{"formula": "CaPd4Ga8", "sg": "I4/mmm", "xc": "r2SCAN meta-GGA", "electric field gradient V_zz at Ca [×10²¹ V/m²]": 1.28, "asymmetry parameter of the electric field gradient at Ca": 0.00, "absolute value of eQV_zz/h at the calcium nucleus [MHz]": 1.27, "position of the highest-frequency peak in the calcium NQR spectrum [MHz]": 0.271, "electric field gradient V_zz at Pd [×10²¹ V/m²]": -3.90, "asymmetry parameter of the electric field gradient at Pd": 0.22}
{"formula": "monoclinic CsAg₂I₂Br", "sg": "No. 11", "xc": "r2SCAN+rVV10", "volume [Å³ per atom]": 35.5}